We ran DFT (r2SCAN) on hexagonal Y$_{3}$Mg$_{3}$IrCuZn (space group #174) and found that its mean Bader charge on yttrium atoms is 1.53 e, its mean Bader charge on magnesium atoms is 1.29 e, its mean Bader charge on iridium atoms is -3.35 e, its mean Bader charge on copper atoms is -2.94 e and its mean Bader charge on zinc atoms is -2.15 e.

We ran DFT (r2SCAN) on Sr2IrN2 (space group I4/mmm) and found that its mean Bader charge on strontium atoms is 1.47 e, its mean Bader charge on iridium atoms is 0.01 e and its mean Bader charge on nitrogen atoms is -1.47 e.

We ran r2SCAN+rVV10 on trigonal Rb$_{3}$AgMg$_{2}$Cl$_{8}$ (space group #164) and found that its mean Bader charge on rubidium atoms is 0.89 e, its mean Bader charge on silver atoms is 0.64 e, its mean Bader charge on magnesium atoms is 1.71 e and its mean Bader charge on chlorine atoms is -0.84 e.

We ran r2SCAN+rVV10 on rhombohedral Rb$_{4}$Pu$_{3}$ZrS$_{8}$ (space group #166) and found that its mean Bader charge on rubidium atoms is 0.79 e, its mean Bader charge on plutonium atoms is 1.74 e, its mean Bader charge on zirconium atoms is 2.14 e and its mean Bader charge on sulfur atoms is -1.32 e.